Crystal & Symmetry & Functional & r2SCAN+U frequency of the lowest zone-center optical mode (imaginary reported as negative) [1/cm] & Highest Γ-point phonon frequency without LO-TO splitting (r2SCAN+U) [1/cm] & Lowest phonon frequency at cell-doubling wave vectors (r2SCAN+U, negative if imaginary) [1/cm] & Imaginary soft-mode frequency from r2SCAN with a Hubbard U correction (most negative value, 0 if none) [1/cm] & Highest r2SCAN+U phonon frequency [1/cm] & Average phonon frequency (r2SCAN+U) [1/cm] \\
\hline
Li9Cr2F15 & Cm & harmonic phonons (r2SCAN+U, with PBEsol+U's Born charges) & 78 & 654 & 44 & 0 & 668 & 331 \\